First-principles data

formula, symmetry, functional, result
BiIn₃Te₂, I4/mmm, the RPA on the bulk modulus (on r2SCAN's orbitals), bulk modulus by the RPA 51 GPa
Na₂(BH₄)Br, R3m, r2SCAN, density 2.19 g/cm³; cohesive energy 3.11 eV/atom
Ag3TaS4, P-43m, r2SCAN+rVV10, formation energy -0.52 eV/atom
Zr₃TiO₈, I4̄2m, DD-r2SCANH with spin-orbit coupling, excess of the least direct gap over the band gap by DD-r2SCANH 0.10 eV